First-principles data

PET-MAD-S 1.6 (machine-learned potential) run on Cu1 O6 Pb2 W1 (I4/m) finished: volume = 12.8 A^3/atom